Relaxed structures from a DFT study of Ga on Si's site at the Si core of the 30° Shockley partial in SiC (F-43m)

They can include metastable forms and reference structures, such as a clean host or a free molecule. Learned potentials proposed many of the starting structures, and made any amorphous part.

The defect in the perfect supercell (C288GaSi287, charge +1), relaxed in r2SCAN:
576
Lattice="16.0065 -15.0911 0 16.0065 15.0911 0 0 0 12.3218" pbc="T T T"
C 16.007 -13.205 0
Si 17.785 -12.578 0
C 12.45 -10.687 0
C 17.783 -10.692 0.001
Si 14.229 -10.06 0
Si 19.561 -10.066 0
C 8.893 -8.173 0
C 14.227 -8.174 0
C 19.557 -8.18 0.002
Si 21.337 -7.55 0
Si 10.672 -7.545 0
Si 16.006 -7.547 0.001
C 10.671 -5.659 0
C 16.005 -5.661 0.001
C 21.322 -5.664 0.012
Si 7.115 -5.031 -0.001
Si 12.45 -5.031 0
Si 17.784 -5.032 0.002
C 7.114 -3.145 -0.001
C 12.45 -3.145 0
C 17.786 -3.146 0.002
C 23.122 -3.146 0.004
C 28.457 -3.14 0
Si 3.558 -2.516 -0.001
Si 8.893 -2.517 0
Si 14.229 -2.517 0
Si 19.565 -2.518 0.001
C 3.557 -0.631 0
C 8.892 -0.63 0
C 14.229 -0.631 0
C 19.565 -0.631 0.002
C 24.895 -0.61 0.012
C 30.237 -0.626 0
Si 0.001 0.001 0
Si 5.335 -0.002 0
Si 10.671 -0.003 -0.001
Si 16.007 -0.002 -0.001
Si 21.344 -0.001 0.001
Si 26.679 0.006 0
C 5.334 1.883 0
C 10.671 1.884 0
C 16.007 1.884 0
C 21.343 1.886 0.001
C 26.679 1.894 0.001
Si 7.113 2.511 0
Si 17.786 2.514 -0.001
Si 23.121 2.517 0.001
Si 28.458 2.518 0
C 7.112 4.396 0.001
C 12.45 4.398 -0.001
C 17.786 4.4 -0.001
C 23.121 4.404 0
Si 24.9 5.032 0
C 8.889 6.912 0.002
C 19.564 6.916 -0.001
Si 10.67 7.542 0.003
C 21.343 9.432 -0.001
Si 12.45 10.062 0.002
C 17.785 11.947 -0.001
C 10.722 9.393 0.102
Si 15.118 -12.576 1.54
C 15.116 -10.69 1.541
C 20.451 -10.693 1.541
Si 11.561 -10.059 1.54
Si 16.895 -10.063 1.541
C 11.56 -8.173 1.54
C 16.893 -8.177 1.542
C 22.229 -8.178 1.542
Si 8.004 -7.545 1.54
Si 13.339 -7.546 1.541
Si 18.672 -7.548 1.542
C 8.004 -5.659 1.54
C 13.338 -5.66 1.541
C 18.667 -5.662 1.545
C 24.008 -5.662 1.545
Si 9.782 -5.031 1.54
Si 15.117 -5.032 1.541
Si 20.445 -5.033 1.546
Si 25.792 -5.034 1.548
C 4.446 -3.145 1.539
C 9.782 -3.145 1.54
C 15.118 -3.146 1.541
C 20.452 -3.146 1.544
C 25.788 -3.143 1.544
Si 6.225 -2.516 1.54
Si 11.561 -2.517 1.54
Si 16.896 -2.517 1.541
Si 22.234 -2.518 1.54
Si 27.566 -2.514 1.538
C 0.89 -0.629 1.54
C 6.224 -0.631 1.54
C 11.561 -0.631 1.54
C 16.897 -0.631 1.541
C 22.232 -0.629 1.544
C 27.567 -0.626 1.541
Si 2.669 -0.001 1.54
Si 8.003 -0.003 1.54
Si 13.339 -0.003 1.539
Si 18.675 -0.002 1.54
Si 24.009 0.008 1.545
Si 29.346 0.001 1.539
C 2.667 1.885 1.54
C 8.003 1.883 1.54
C 13.34 1.883 1.539
C 18.675 1.885 1.541
C 24.008 1.894 1.545
C 29.346 1.888 1.54
Si 4.446 2.513 1.54
Si 9.78 2.511 1.539
Si 15.118 2.513 1.539
Si 20.454 2.515 1.54
Si 25.789 2.518 1.541
C 9.781 4.397 1.541
C 15.118 4.399 1.538
C 20.454 4.401 1.54
C 25.788 4.405 1.541
Si 6.223 5.027 1.54
Si 11.56 5.02 1.54
Si 16.896 5.03 1.538
Si 22.232 5.032 1.54
C 16.897 6.916 1.538
C 22.232 6.918 1.54
Si 8.002 7.544 1.539
Si 13.339 7.545 1.537
Si 18.675 7.546 1.538
C 13.353 9.43 1.55
C 18.676 9.431 1.538
Si 15.125 10.063 1.539
Si 20.454 10.061 1.539
C 15.119 11.948 1.54
Si 16.898 12.578 1.539
C 11.566 6.901 1.551
C 16.006 -13.205 3.08
Si 17.785 -12.577 3.08
C 12.449 -10.689 3.081
C 17.784 -10.691 3.081
Si 14.228 -10.061 3.081
Si 19.563 -10.063 3.081
C 8.892 -8.173 3.08
C 14.227 -8.175 3.081
C 19.562 -8.177 3.082
Si 10.671 -7.545 3.08
Si 16.006 -7.547 3.082
Si 21.341 -7.548 3.081
C 10.671 -5.659 3.08
C 16.004 -5.661 3.083
C 21.34 -5.661 3.084
Si 7.115 -5.03 3.079
Si 12.45 -5.031 3.081
Si 17.782 -5.032 3.083
Si 23.119 -5.032 3.081
C 7.114 -3.145 3.08
C 12.45 -3.145 3.081
C 17.785 -3.146 3.083
C 23.12 -3.145 3.084
C 28.457 -3.144 3.081
Si 3.558 -2.515 3.079
Si 8.893 -2.517 3.08
Si 14.229 -2.518 3.08
Si 19.564 -2.516 3.082
Si 24.899 -2.515 3.08
C 3.557 -0.63 3.08
C 8.893 -0.631 3.08
C 14.229 -0.632 3.08
C 19.564 -0.63 3.083
C 24.899 -0.627 3.084
C 30.235 -0.628 3.08
Si 0.001 0 3.08
Si 5.336 -0.001 3.08
Si 10.671 -0.003 3.08
Si 16.007 -0.002 3.08
Si 21.342 -0.001 3.081
Si 26.678 0.001 3.08
C 5.335 1.885 3.08
C 10.671 1.883 3.08
C 16.008 1.884 3.08
C 21.342 1.886 3.082
C 26.678 1.888 3.081
Si 7.113 2.513 3.08
Si 12.45 2.509 3.079
Si 17.786 2.514 3.079
Si 23.12 2.518 3.082
Si 28.457 2.516 3.08
C 7.113 4.399 3.081
C 12.452 4.394 3.082
C 17.786 4.4 3.079
C 23.12 4.404 3.082
Si 8.892 5.027 3.08
Si 14.229 5.027 3.078
Si 19.564 5.03 3.079
Si 24.899 5.032 3.081
C 8.892 6.914 3.082
C 14.232 6.913 3.08
C 19.565 6.916 3.079
Si 10.67 7.543 3.08
Si 16.009 7.545 3.077
Si 21.343 7.546 3.079
C 10.673 9.429 3.099
C 16.013 9.431 3.081
C 21.343 9.432 3.079
Si 12.45 10.062 3.079
Si 17.79 10.062 3.079
C 17.786 11.947 3.079
Si 14.229 12.577 3.079
Si 15.118 -12.576 4.62
C 15.117 -10.69 4.621
C 20.452 -10.692 4.621
Si 11.561 -10.06 4.621
Si 16.896 -10.062 4.621
C 11.56 -8.174 4.621
C 16.895 -8.176 4.621
C 22.23 -8.177 4.622
Si 8.004 -7.545 4.62
Si 13.339 -7.546 4.621
Si 18.674 -7.548 4.622
C 8.003 -5.659 4.62
C 13.338 -5.66 4.621
C 18.673 -5.661 4.623
C 24.008 -5.661 4.624
Si 9.782 -5.031 4.62
Si 15.116 -5.032 4.621
Si 20.452 -5.032 4.622
Si 25.787 -5.03 4.622
C 4.447 -3.144 4.62
C 9.782 -3.145 4.62
C 15.117 -3.146 4.622
C 20.453 -3.146 4.624
C 25.788 -3.143 4.623
Si 6.225 -2.516 4.62
Si 11.56 -2.517 4.621
Si 16.896 -2.516 4.622
Si 22.232 -2.517 4.622
Si 27.567 -2.515 4.621
C 0.89 -0.629 4.62
C 6.225 -0.63 4.62
C 11.561 -0.631 4.621
C 16.896 -0.631 4.622
C 22.232 -0.63 4.624
C 27.567 -0.628 4.621
Si 2.668 0 4.62
Si 8.003 -0.002 4.62
Si 13.34 -0.004 4.62
Si 18.674 -0.001 4.621
Si 24.01 0 4.622
Si 29.346 0 4.62
C 2.667 1.885 4.621
C 8.003 1.884 4.621
C 13.341 1.881 4.62
C 18.674 1.885 4.621
C 24.01 1.888 4.622
C 29.345 1.887 4.621
Si 4.446 2.513 4.62
Si 9.781 2.512 4.62
Si 15.118 2.512 4.619
Si 20.453 2.515 4.621
Si 25.789 2.516 4.621
C 9.782 4.399 4.621
C 15.12 4.398 4.619
C 20.453 4.401 4.621
C 25.788 4.403 4.621
Si 6.224 5.028 4.621
Si 11.561 5.025 4.619
Si 16.897 5.029 4.618
Si 22.231 5.032 4.62
C 11.563 6.911 4.62
C 16.899 6.915 4.619
C 22.231 6.918 4.62
Si 8.002 7.544 4.621
Si 13.34 7.544 4.617
Si 18.677 7.546 4.618
C 13.344 9.43 4.62
C 18.679 9.431 4.619
Si 15.121 10.062 4.618
Si 20.456 10.061 4.619
C 15.118 11.947 4.62
Si 16.897 12.577 4.62
C 10.673 9.429 6.149
C 16.006 -13.205 6.161
Si 17.785 -12.577 6.161
C 12.449 -10.689 6.161
C 17.784 -10.691 6.161
Si 14.228 -10.061 6.161
Si 19.563 -10.063 6.161
C 8.892 -8.173 6.16
C 14.227 -8.175 6.161
C 19.562 -8.177 6.162
Si 10.671 -7.545 6.161
Si 16.006 -7.547 6.161
Si 21.341 -7.548 6.162
C 10.671 -5.659 6.161
C 16.005 -5.661 6.162
C 21.341 -5.662 6.164
Si 7.115 -5.03 6.16
Si 12.449 -5.031 6.161
Si 17.783 -5.032 6.161
Si 23.121 -5.033 6.164
C 7.114 -3.145 6.16
C 12.45 -3.145 6.161
C 17.785 -3.146 6.162
C 23.122 -3.146 6.165
C 28.457 -3.144 6.161
Si 3.558 -2.515 6.16
Si 8.893 -2.517 6.16
Si 14.228 -2.517 6.161
Si 19.564 -2.516 6.162
Si 24.901 -2.516 6.164
C 3.557 -0.63 6.16
C 8.893 -0.631 6.161
C 14.229 -0.632 6.161
C 19.564 -0.63 6.163
C 24.899 -0.628 6.163
C 30.235 -0.629 6.16
Si 0.001 0 6.16
Si 5.336 -0.001 6.16
Si 10.671 -0.003 6.16
Si 16.007 -0.002 6.161
Si 21.342 -0.001 6.162
Si 26.679 0.001 6.161
C 5.335 1.885 6.161
C 10.671 1.883 6.161
C 16.007 1.884 6.161
C 21.342 1.886 6.162
C 26.678 1.888 6.161
Si 7.114 2.513 6.161
Si 12.451 2.509 6.158
Si 17.786 2.514 6.161
Si 23.12 2.518 6.16
Si 28.457 2.516 6.161
C 7.114 4.399 6.161
C 12.453 4.392 6.157
C 17.786 4.4 6.161
C 23.12 4.404 6.161
Si 8.892 5.028 6.161
Si 14.229 5.027 6.157
Si 19.564 5.03 6.16
Si 24.899 5.032 6.16
C 8.893 6.914 6.161
C 14.232 6.913 6.157
C 19.564 6.916 6.16
Si 10.672 7.543 6.158
Si 16.009 7.546 6.157
Si 21.343 7.547 6.16
C 16.015 9.431 6.156
C 21.343 9.432 6.16
Si 12.451 10.06 6.158
Si 17.79 10.062 6.158
C 17.787 11.947 6.16
Si 14.229 12.576 6.16
Si 15.118 -12.576 7.701
C 15.117 -10.69 7.701
C 20.452 -10.692 7.701
Si 11.561 -10.059 7.701
Si 16.896 -10.063 7.701
C 11.56 -8.173 7.701
C 16.894 -8.176 7.701
C 22.23 -8.178 7.702
Si 8.004 -7.545 7.7
Si 13.339 -7.546 7.701
Si 18.673 -7.548 7.701
C 8.003 -5.659 7.701
C 13.338 -5.66 7.701
C 18.669 -5.662 7.701
C 24.012 -5.662 7.705
Si 9.782 -5.031 7.701
Si 15.117 -5.032 7.702
Si 20.448 -5.032 7.699
Si 25.799 -5.039 7.693
C 4.447 -3.145 7.7
C 9.782 -3.145 7.701
C 15.118 -3.146 7.702
C 20.454 -3.146 7.704
C 25.79 -3.145 7.704
Si 6.225 -2.516 7.7
Si 11.56 -2.517 7.701
Si 16.896 -2.517 7.702
Si 22.234 -2.518 7.705
Si 27.567 -2.515 7.702
C 0.89 -0.629 7.7
C 6.225 -0.631 7.701
C 11.56 -0.631 7.701
C 16.897 -0.631 7.702
C 22.232 -0.629 7.703
C 27.568 -0.627 7.702
Si 2.668 -0.001 7.7
Si 8.003 -0.002 7.701
Si 13.339 -0.003 7.701
Si 18.675 -0.001 7.702
Si 24.009 0.005 7.699
Si 29.346 0.001 7.701
C 2.668 1.885 7.701
C 8.003 1.883 7.701
C 13.339 1.883 7.701
C 18.675 1.885 7.702
C 24.009 1.892 7.7
C 29.346 1.888 7.701
Si 4.446 2.513 7.701
Si 9.781 2.512 7.7
Si 15.117 2.513 7.7
Si 20.453 2.515 7.702
Si 25.789 2.518 7.7
C 9.781 4.397 7.701
C 15.118 4.399 7.7
C 20.453 4.401 7.701
C 25.788 4.405 7.701
Si 6.223 5.027 7.702
Si 11.562 5.022 7.695
Si 16.896 5.03 7.699
Si 22.231 5.032 7.701
C 11.567 6.898 7.691
C 16.897 6.916 7.7
C 22.231 6.918 7.701
Si 8.003 7.543 7.703
Si 13.339 7.545 7.695
Si 18.675 7.546 7.699
C 13.357 9.431 7.69
C 18.676 9.432 7.7
Si 15.124 10.061 7.694
Si 20.454 10.061 7.7
C 15.119 11.947 7.7
Si 16.897 12.577 7.7
C 16.007 -13.205 9.241
Si 17.785 -12.578 9.241
C 12.45 -10.686 9.241
C 17.783 -10.692 9.241
Si 14.229 -10.06 9.241
Si 19.561 -10.066 9.242
C 8.892 -8.173 9.241
C 14.227 -8.174 9.242
C 19.558 -8.18 9.242
Si 21.338 -7.551 9.242
Si 10.672 -7.545 9.241
Si 16.007 -7.547 9.241
C 10.671 -5.659 9.241
C 16.005 -5.661 9.242
C 21.327 -5.665 9.238
Si 7.114 -5.031 9.241
Si 12.45 -5.031 9.242
Si 17.784 -5.032 9.242
Si 23.114 -5.039 9.246
C 7.114 -3.145 9.241
C 12.45 -3.145 9.242
C 17.786 -3.146 9.243
C 23.124 -3.147 9.246
C 28.456 -3.142 9.242
Si 3.558 -2.516 9.24
Si 8.893 -2.517 9.241
Si 14.229 -2.517 9.242
Si 19.565 -2.517 9.243
Si 24.905 -2.505 9.245
C 3.557 -0.63 9.241
C 8.892 -0.63 9.241
C 14.229 -0.631 9.242
C 19.565 -0.631 9.243
C 24.897 -0.613 9.237
C 30.237 -0.627 9.241
Si 0.001 0 9.24
Si 5.335 -0.002 9.241
Si 10.671 -0.003 9.241
Si 16.007 -0.002 9.241
Si 21.344 -0.001 9.243
Si 26.68 0.006 9.241
C 5.335 1.883 9.241
C 10.671 1.884 9.241
C 16.007 1.884 9.242
C 21.343 1.886 9.242
C 26.679 1.894 9.241
Si 7.113 2.511 9.241
Si 12.449 2.512 9.241
Si 17.786 2.514 9.241
Si 23.121 2.517 9.241
Si 28.459 2.518 9.241
C 7.112 4.396 9.242
C 12.45 4.397 9.241
C 17.785 4.401 9.241
C 23.121 4.404 9.241
Si 8.89 5.029 9.241
Si 14.227 5.03 9.239
Si 19.564 5.03 9.24
Si 24.9 5.032 9.241
C 8.891 6.913 9.243
C 14.228 6.916 9.24
C 19.564 6.916 9.241
Si 10.674 7.545 9.225
Si 16.005 7.546 9.239
Si 21.343 7.546 9.24
C 10.722 9.394 9.157
C 16.009 9.432 9.24
C 21.343 9.432 9.241
Si 12.45 10.057 9.224
Si 17.786 10.061 9.24
C 17.785 11.947 9.24
Si 14.227 12.577 9.24
Si 15.121 -12.573 10.781
C 15.118 -10.687 10.782
C 20.446 -10.699 10.782
Si 11.562 -10.059 10.781
Si 16.896 -10.062 10.782
C 11.56 -8.173 10.781
C 16.894 -8.176 10.782
C 22.214 -8.197 10.783
Si 23.989 -7.552 10.78
Si 8.004 -7.545 10.781
Si 13.34 -7.546 10.782
Si 18.673 -7.548 10.782
C 8.004 -5.659 10.781
C 13.338 -5.66 10.782
C 18.67 -5.662 10.783
C 23.907 -5.705 10.791
Si 9.782 -5.031 10.781
Si 15.117 -5.032 10.782
Si 20.451 -5.034 10.784
Ga 25.784 -5.026 10.769
C 4.446 -3.145 10.781
C 9.782 -3.145 10.781
C 15.118 -3.146 10.782
C 20.454 -3.147 10.784
C 25.795 -3.034 10.79
Si 6.225 -2.516 10.781
Si 11.561 -2.517 10.781
Si 16.897 -2.517 10.782
Si 22.236 -2.519 10.784
Si 27.564 -2.494 10.779
C 0.889 -0.63 10.781
C 6.224 -0.631 10.781
C 11.561 -0.631 10.782
C 16.897 -0.631 10.782
C 22.233 -0.63 10.784
C 27.58 -0.606 10.782
Si 2.667 -0.002 10.781
Si 8.003 -0.002 10.781
Si 13.339 -0.003 10.781
Si 18.676 -0.002 10.782
Si 24.011 0.003 10.784
Si 29.352 0.011 10.781
C 2.666 1.883 10.781
C 8.003 1.884 10.781
C 13.339 1.883 10.781
C 18.675 1.885 10.782
C 24.01 1.891 10.783
C 29.35 1.895 10.781
Si 4.443 2.509 10.781
Si 9.781 2.512 10.781
Si 15.117 2.514 10.78
Si 20.454 2.515 10.781
Si 25.79 2.518 10.782
C 9.781 4.399 10.781
C 15.117 4.4 10.781
C 20.453 4.401 10.781
C 25.788 4.405 10.782
Si 6.216 5.019 10.781
Si 11.558 5.03 10.779
Si 16.895 5.03 10.78
Si 22.232 5.032 10.781
C 11.558 6.915 10.781
C 16.896 6.916 10.78
C 22.232 6.918 10.781
Si 13.334 7.548 10.778
Si 18.674 7.546 10.78
C 13.338 9.432 10.78
C 18.676 9.431 10.78
Si 15.115 10.062 10.778
Si 20.454 10.061 10.78
C 15.117 11.948 10.781
Si 16.896 12.576 10.78
Si 23.108 -5.039 12.32
Si 24.903 -2.501 12.319
Si 12.449 2.512 12.32
Si 8.889 5.027 12.32
Si 14.227 5.03 12.319
Si 19.564 5.03 12.32
C 14.228 6.916 12.32
Si 16.006 7.546 12.319
Si 21.343 7.546 12.321
C 16.008 9.432 12.32
Si 17.786 10.061 12.319
Si 14.228 12.579 12.319
